DFT results

## bare cubic TaN(100), distorted, tris(acetylacetonato)ruthenium adsorbed, lateral cell area: 1.54 nm²
r²SCAN+rVV10 results
remark: crowded by its periodic images; the adsorbed molecule has a nearly broken bond; the ideal slab's distortion is peculiar to this cell
change in surface dipole moment per simulation cell upon adsorption (positive when its positive end faces outward): 0.17 e Å
Δφ on adsorption: -0.40 eV
zero-point vibrational energy correction to E_ads: 0.00 eV
harmonic ΔS of adsorption at 250 °C and 1 bar: -331 J/(mol K)

## bare Co(0001), H2 adsorbed on a full inhibitor layer of ethanol (bound by EtOH → C2H5O* + ½ H2; 5.4 per nm²), 1.47 nm² cell
r²SCAN+rVV10 results
remark: a bond of the adsorbed molecule is much longer than in the gas
change in surface dipole moment per simulation cell upon adsorption (positive when its positive end faces outward): 0.01 e Å
Δφ on adsorption: 0.00 eV
zero-point vibrational energy correction to E_ads: 0.11 eV
harmonic ΔS of adsorption at 250 °C and 1 bar: -118 J/(mol K)